| Crystal | Space group | System | Theory | Result |
|---|---|---|---|---|
| MgCrF$_{6}$ | R-3 | - | r2SCAN | largest atomic moment 1.62 μB; magnetisation 0.24 T; lead of parallel spins over the best other order 1 meV per magnetic atom |
| Mg$_{2}$MnGa$_{3}$ | Cmcm | - | r²SCAN+DMFT at 600 K with a fixed double counting | resistivity's change with a tenth of the assumed scattering rate 13 %; paramagnet's electronic thermal conductivity at 600 K by DMFT 8.9 W/(m K) |
| chalcopyrite-type CuPN$_{2}$ | - | - | r2SCAN | volume 9.5 Å³/atom |
| Ca$_{5}$V$_{3}$O$_{13}$ | P6$_{3}$/m | - | Boltzmann equation in the hybrid HSE06 | share of the lattice thermal conductivity that is tunnelling between modes at 300 K by the Boltzmann equation in HSE06 33.00 %; mean width of the phonons, as a share of their frequency, at 300 K by the Boltzmann equation in HSE06 3.60 % |
| gallium antimonate | Cmmm | - | r²SCANh | volume 10.7 Å³/atom |
| InSnTe | R-3m | - | HSE06 | theoretical least direct gap 0.33 eV |
| In2SbP | I-42d | - | r²SCAN's bands fitted to HSE06's (with spin-orbit coupling) | band gap of the bands used, in HSE06 with spin-orbit coupling 0.60 eV |
| Cu5GeP | P4/mmm | - | r2SCAN | volume 12.8 Å³/atom |
| NdBiAl$_{2}$O$_{6}$ | R3 | (01-15) slab | r²SCAN+rVV10 | surface energy 1.67 J/m2 |
| Chevrel phase LiMo$_{6}$Se$_{8}$ | - | - | r2SCAN | shear modulus 11 GPa; Young's modulus 30 GPa |
| ZnH$_{3}$CPO$_{4}$ | R-3 | - | HSE06 | theoretical band gap 6.71 eV |
| Ca$_{3}$Sn$_{5}$ | Cmcm | - | r2SCAN | shear modulus 20 GPa; Young's modulus 50 GPa |